{"compound": "Tl3Cr2USe6", "space_group": "C2/m", "method": "r2SCAN+rVV10", "magnetic moment per atom [μB per atom]": 0.75}
{"compound": "CoMn2O4", "space_group": "P41", "method": "HSE", "calculated minimum direct band gap [eV]": 1.89}
{"compound": "RbSmMo2O8", "space_group": "Pbcn", "method": "HSE", "remark": "4f levels left out", "calculated band gap Eg [eV]": 5.11}
{"compound": "Ac2PbAt2", "space_group": "R-3m", "method": "r2SCAN+rVV10", "actinium 6d occupation number per atom": 1.9, "DOS-weighted average of E − E_VBM over occupied Ac 6d states [eV]": -2.21, "actinium 5f occupation number per atom": 0.3, "DOS-weighted average of E − E_VBM over occupied Ac 5f states [eV]": -1.98, "lead 6s occupation number per atom": 1.4, "DOS-weighted average of E − E_VBM over occupied Pb 6s states [eV]": -7.64}